Computed values

Q: What does r2SCAN+rVV10 give for the (011) surface of LaLuSe3 (P21/m) (remark: perhaps lowered by a distortion)?
A: The surface formation energy is 0.88 J/m^2.

Q: What does r²SCAN give for the (102) face of Mn2Ni2Sn3 intermetallic (Pnma, #62)?
A: The surface formation energy is 1.07 J/m^2.

Task: estimate the GGA-PBEsol result for the (023) face of TlCO3 (Cmcm, #63) (remark: perhaps lowered by a distortion).
Answer: surface formation energy 0.02 J/m^2

Q: What does r2SCAN+rVV10 give for the (010) face of Zr12CsSi12Te8Se4Br (Cmmm, #65)?
A: The surface formation energy is 0.17 J/m^2.

Task: estimate the r²SCAN result for the (001) face of rubidium scandium thorium telluride (RbSc2ThTe2) (P4/mmm, #123).
Answer: surface formation energy 0.27 J/m^2

Task: estimate the r²SCAN result for the (100) face of sodium mercury telluride (Na4HgTe2) (P4/mmm, #123).
Answer: surface formation energy 0.25 J/m^2

Task: estimate the r²SCAN result for the (0001) face of Mo4Ti3Zr3Te3Se4S13 (P3, #143).
Answer: surface formation energy 0.03 J/m^2

Q: What does r²SCAN give for the (131) face of Sc2Ir3Ga intermetallic (Cmmm, #65)?
A: The surface formation energy is 1.82 J/m^2.

Q: What does r2SCAN+rVV10 give for the (01-15) surface of K3Na3Bi7Te14 (R-3)?
A: The surface formation energy is 0.34 J/m^2.

Q: What does r²SCAN give for the (20-1) face of V16Zn6GdNaO48 (C2, #5)?
A: The surface formation energy is 0.54 J/m^2.

Task: estimate the r²SCAN result for the (213) face of Al4CON2 (I-42m, #121) (remark: may be polar).
Answer: surface formation energy 2.67 J/m^2

Task: estimate the r²SCAN result for the (310) face of Sr2P7Br (P213, #198) (remark: perhaps lowered by a distortion).
Answer: surface formation energy 0.33 J/m^2

Q: What does r²SCAN give for the (021) face of nickel germanide (Ni5Ge3) (C2/c, #15) (NSP calculation)?
A: The surface formation energy is 1.55 J/m^2.

Q: What does r²SCAN give for the (10-17) face of sodium lithium zinc sulfide (Na2Li2Zn3S5) (R3m, #160)?
A: The surface formation energy is 0.47 J/m^2.

Q: What does r²SCAN give for the (10-13) face of molybdenum gallium nitride (Mo2GaN) (P63/mmc, #194)?
A: The surface formation energy is 1.57 J/m^2.

Q: What does r²SCAN give for the (10-11) face of thallium tungsten oxide (Tl2WO6) (P321, #150) (remark: may be polar)?
A: The surface formation energy is 0.85 J/m^2.

Task: estimate the r2SCAN+U result for the (20-1) surface of Ac3FeAl2O9 (C2/m) (remark: may be polar).
Answer: surface formation energy 2.32 J/m^2

Task: estimate the r²SCAN result for the (111) face of NiCu2SiS4 (Fmm2, #42).
Answer: surface formation energy 0.64 J/m^2

Q: What does r2SCAN+rVV10 give for the (70-1) surface of Cu3Ga3Te4Se2 (C2)?
A: The surface formation energy is 0.54 J/m^2.

Task: estimate the r²SCAN result for the (112) face of TiV2Tc2 intermetallic (P4/mmm, #123).
Answer: surface formation energy 3.08 J/m^2

Q: What does r²SCAN give for the (11-20) face of copper tantalum niobium sulfide (Cu15TaNb4S20) (R3m, #160)?
A: The surface formation energy is 0.71 J/m^2.

Q: What does GGA-PBEsol give for the (011) face of magnesium platinum indium telluride (MgPt3In5Te) (Fmm2, #42)?
A: The surface formation energy is 0.74 J/m^2.

Task: estimate the r²SCAN result for the (011) surface of Cs15AgPd8I16Cl32 (Imm2).
Answer: surface formation energy 0.12 J/m^2

Task: estimate the r²SCAN result for the (100) surface of Li2MgCl4 (Fd-3m).
Answer: surface formation energy 0.27 J/m^2

Task: estimate the r2SCAN+rVV10 result for the (021) face of scandium zirconium sulfide (Sc4Zr9S24) (C2/m, #12).
Answer: surface formation energy 0.59 J/m^2

Q: What does r²SCAN give for the (011) face of rubidium zinc selenide (Rb2Zn3Se4) (Ibam, #72)?
A: The surface formation energy is 0.35 J/m^2.

Task: estimate the DFT-LDA result for the (101) face of ordered NiGe0.5Si0.5 (Pmn21, #31) (NSP calculation).
Answer: surface formation energy 1.78 J/m^2

Task: estimate the r²SCAN result for the (10-11) surface of LaAl3C3 (P63/mmc).
Answer: surface formation energy 1.50 J/m^2

Q: What does r²SCAN give for the (10-10) surface of Ge2TeS (P63mc)?
A: The surface formation energy is 0.23 J/m^2.

Q: What does r2SCAN+U give for the (0001) surface of Ba3NiTa2O9 (P-3m1)?
A: The surface formation energy is 1.11 J/m^2.

Q: What does r²SCAN give for the (111) face of pyrochlore Zr2Gd2O7 (remark: may be polar)?
A: The surface formation energy is 1.50 J/m^2.

Q: What does r²SCAN give for the (310) face of InSiO6As (C2, #5) (remark: may be polar)?
A: The surface formation energy is 1.20 J/m^2.